TlInGa$_{2}$F$_{8}$ (space group P-3m1)
functional: r2SCAN
electron density of states mass: 1.6 m_e
effective density of conduction states at 300 K: 5.3e+19 per cm³
distance to the next conduction band: 1.13 eV
hole mass: 5.1 m_e
hole density of states mass: 7.4 m_e
effective density of valence states at 300 K: 5.1e+20 per cm³

NbO$_{2}$F (niobium dioxide fluoride) (space group P-1)
functional: r2SCAN
electron density of states mass: 2.2 m_e
effective density of conduction states at 300 K: 8.4e+19 per cm³
distance to the next conduction band: 0.15 eV
hole mass: 2.4 m_e
hole density of states mass: 5.6 m_e
effective density of valence states at 300 K: 3.3e+20 per cm³

S (space group P3221)
functional: r2SCAN+rVV10
electron density of states mass: 2.0 m_e
effective density of conduction states at 300 K: 7.2e+19 per cm³
distance to the next conduction band: 0.24 eV
hole mass: 1.7 m_e
hole density of states mass: 3.0 m_e
effective density of valence states at 300 K: 1.3e+20 per cm³

Y$_{7}$CoI$_{12}$ (space group R-3)
functional: r2SCAN+rVV10
electron density of states mass: 5.4 m_e
effective density of conduction states at 300 K: 3.2e+20 per cm³
distance to the next conduction band: 0.23 eV
hole mass: 3.0 m_e
hole density of states mass: 7.9 m_e
effective density of valence states at 300 K: 5.6e+20 per cm³

Ni2In-type barium difluoride
functional: r2SCAN
electron density of states mass: 0.98 m_e
effective density of conduction states at 300 K: 2.4e+19 per cm³
distance to the next conduction band: 1.62 eV
hole mass: 3.4 m_e
hole density of states mass: 5.1 m_e
effective density of valence states at 300 K: 2.9e+20 per cm³

YScWO$_{6}$ (space group P-31c)
functional: r2SCAN
electron density of states mass: 7.6 m_e
effective density of conduction states at 300 K: 5.2e+20 per cm³
distance to the next conduction band: 0.02 eV
hole mass: 4.6 m_e
hole density of states mass: 14 m_e
effective density of valence states at 300 K: 1.3e+21 per cm³

CdI2 (space group P-3m1)
functional: r2SCAN+rVV10
electron density of states mass: 1.2 m_e
effective density of conduction states at 300 K: 3.4e+19 per cm³
distance to the next conduction band: 0.04 eV
hole mass: 1.5 m_e
hole density of states mass: 5.3 m_e
effective density of valence states at 300 K: 3.1e+20 per cm³

Cs$_{2}$AgYbCl$_{6}$ (space group Fm-3m)
functional: r2SCAN+rVV10
electron density of states mass: 5.6 m_e
effective density of conduction states at 300 K: 3.3e+20 per cm³
distance to the next conduction band of its spin: 4.21 eV
hole mass: 1.1 m_e
hole density of states mass: 5.7 m_e
effective density of valence states at 300 K: 3.4e+20 per cm³

C$_{3}$H$_{5}$ClCu$_{2}$N$_{4}$S (space group C2/c)
functional: r2SCAN+rVV10
electron density of states mass: 12 m_e
effective density of conduction states at 300 K: 1.1e+21 per cm³
distance to the next conduction band: 0.00 eV
hole mass: 28 m_e
hole density of states mass: 12 m_e
effective density of valence states at 300 K: 1.1e+21 per cm³

Ca$_{6}$Br$_{5}$Cl$_{7}$ (space group Amm2)
functional: r2SCAN+rVV10
electron density of states mass: 0.83 m_e
effective density of conduction states at 300 K: 1.9e+19 per cm³
distance to the next conduction band: 0.22 eV
hole mass: 2.4 m_e
hole density of states mass: 2.1 m_e
effective density of valence states at 300 K: 7.9e+19 per cm³

GeSb$_{2}$Se$_{4}$ (space group R3m)
functional: r2SCAN+rVV10
electron density of states mass: 0.89 m_e
effective density of conduction states at 300 K: 2.1e+19 per cm³
distance to the next conduction band: 0.38 eV
hole mass: 0.27 m_e
hole density of states mass: 1.4 m_e
effective density of valence states at 300 K: 4.3e+19 per cm³

Tb4OsCl4 (space group C2/c)
functional: r2SCAN+rVV10
electron density of states mass: 5.5 m_e
effective density of conduction states at 300 K: 3.2e+20 per cm³
distance to the next conduction band: 0.00 eV
hole mass: 1.7 m_e
hole density of states mass: 4.1 m_e
effective density of valence states at 300 K: 2.1e+20 per cm³